Compound  Space group  Theory  ε1 at 633 nm  Imaginary permittivity ε″ at 633 nm
La4AuSe2S  P2/m  r²SCAN+rVV10  -2.8  4.8
tungsten cobalt phosphide (WCoP)  P6̄2m, No. 189  DFT (r2SCAN)  5.5  21